DFT results

| Compound | System | Theory | Remark | Binding energy offset of the nickel 2p3/2 photoemission peak from the substrate's own peak [eV] | Ni 2p3/2 CLS in the initial-state approximation, relative to the substrate peak [eV] | Ni 2p3/2 core-level shift from the substrate line (final-state part only) [eV] |
|---|---|---|---|---|---|---|
| bare NiSi(010), in the setting Pnma, whose b is the shortest axis | surface Ni atom (bonded to 6 Si, and to Nb of the adsorbate; 1.3 Å below the adsorbate-free surface's top heavy atom; one of 2 alike) beside reacted NbCl5 (split into Cl3Nb (on Ni and Si), Cl (on Si) and Cl (on Ni and Si)), coverage 0.89 per nm² | r2SCAN ΔSCF on r2SCAN+rVV10 geometries | its lab check passed, but had no case like this; the thin slab distorts; the surface is metastable, as it has a lower form; other products may be lower | -0.60 | -0.44 | -0.16 |